First-principles data

the orthorhombic Ba5Sb4 (001) surface (Cmce) (t_film = 9.0 Å) was studied in HSE06 hybrid DFT, where its CBM depth below vacuum equals 1.44 eV.